Calculations on rock salt ScN in Fm-3m, no. 225 (+1.6% isotropic strain within the (001) plane) with SCAN yield a ΔE vs. the undeformed cell of 6.054 meV per atom and a half-trace of the in-plane stress tensor (compression negative) of 6.494 GPa.
Calculations on Pb<sub>4</sub>Sn<sub>2</sub>P<sub>2</sub>O<sub>13</sub> in Imm2, no. 44 with SevenNet-l3i5 (machine-learned potential) (remark: without LO-TO splitting) yield an ω<sub>max</sub>(Γ) of 738 cm-1.
Calculations on Si<sub>2</sub>CGe in Pm, no. 6 (-0.75% isotropic strain within the (001) plane) with PET-MAD-S 1.6 (machine-learned potential) yield a ΔE vs. the undeformed cell of 1.573 meV per atom and a half-trace of the in-plane stress tensor (compression negative) of -2.249 GPa.
Calculations on KNiPS4 in P42/mnm (+2% biaxial strain in the (001) plane) with r2SCAN yield an out-of-plane strain ε<sub>⊥</sub> for the (001) orientation of -1.456 %.